At the HISS level, oxygen interstitial near the heterointerface of an amorphous Al2O3 film on amorphous InGa3Zn2O8 (6.4 Å into the amorphous InGa3Zn2O8 from interface 2, bonded to 1 O at charge +2, bonded to 1 Ga + 2 In + 1 Zn at charge -2) (remark: one site in one model; a metastable level in HSE06; the glass itself may hold the carrier; the defect moves or rebonds away from this site; the same calculation in HSE06 missed its lab check) shows a 0/-1 CTL referenced to the VBM of amorphous InGa3Zn2O8 of 2.84 eV.

At the TASK level, complex of one oxygen vacancy and 2 hydrogen atoms near the a-HfO2/a-InGa3Zn2O8 interface (2.5 Å from interface 1 on the amorphous InGa3Zn2O8 side) (remark: one site in one model; the glass itself may hold the carrier; the passivant doesn't stay bonded at the defect; includes a wider rearrangement of the stack; the same calculation in HSE06 missed its lab check) shows a +4/+2 CTL referenced to the VBM of amorphous InGa3Zn2O8 of 1.72 eV.